When BiYRa2O6 (No. 12) is calculated with DFT (PBEsol) (remark: doubtful), the hole mass (harmonic mean over directions) is 1.483 m_e.
When Mo5Ti3 (No. 69) is calculated with r2SCAN meta-GGA, the resistivity at 300 K is 18.2 μΩ cm.
We ran r²SCAN+rVV10 on CoMoTiHf (No. 99) and found that its theoretical band gap is 0.00 eV.
We ran PET-OMat-S (machine-learned potential) on InAu3Sc4 (No. 166) (biaxially strained by +2% in the (10-10) plane, cell otherwise fixed) (remark: without LO-TO splitting) and found that its highest zone-center phonon frequency is 197 cm⁻¹.